Simulation summary

PBEsol on HSE06 geometries gives the phosphorus–iron complex (PN–FeGa) in hexagonal gallium nitride (charge +1, spin 2, about C3v symmetry, nucleus: P with 1 Fe at 2.22 Å and 3 Ga at 2.26 Å, part of the defect, 2.22 Å from the atom with the most spin) (remark: may be spin-contaminated; the isotropic part lacks core polarization; in a test radical the isotropic part was over 25% off the all-electron value) an isotropic ³¹P hyperfine coupling a of -7.46 MHz and an axial ³¹P hyperfine coupling b (A∥ = a + 2b) of -15.7 MHz.